Simulation summary

ωB97X-D3(BJ) predicts that the RuOF4 + SiH2Cl2 → RuO(SiHCl2)F3 + HF silylation transition state in the gas phase (singlet-state reaction) has a bond-breaking Ru···F distance of 2.02 Å, a Mayer bond order for the Ru-F bond being cleaved of 0.54, a bond-breaking H···Si distance of 1.72 Å, a Mayer bond order for the H-Si bond being cleaved of 0.37, a r_Ru–Si (forming bond) of 2.77 Å and a MBO of the forming Ru–Si bond of 0.45.